| formula | symmetry | system | functional | remark | E_f [eV atom⁻¹] |
|---|---|---|---|---|---|
| Zr₃Ru₃GeSi₂ | P-62m | - | DFT-PBEsol | - | -0.90 |
| ZrRu₆Si₅ | Cmmm | - | hybrid DFT (HSE06) | - | -0.86 |
| Hf₄TiTa | Amm2 | - | hybrid DFT (HSE06) | doubtful: it includes the strain energy of another functional's geometry | 0.24 |
| BaLi₂GeSSe₃ | P1 | - | LAK | doubtful: it includes the strain energy of another functional's geometry | -1.36 |
| BeAg₂SiS₄ | C2 | C2 atomic arrangement | hybrid DFT (HSE06) | - | -0.55 |
| Bi₂TeO₆ | Cmce | - | DFT (r2SCAN) | - | -1.31 |
| Ti₆C₃N | C2 | - | SOGGA | - | -1.04 |
| Lu4FeCd3 | P4/mmm | - | PET-OMat-S (machine-learned potential) | doubtful: it relaxed to a cell whose proportions differ from the given one's by over 8% | -0.21 |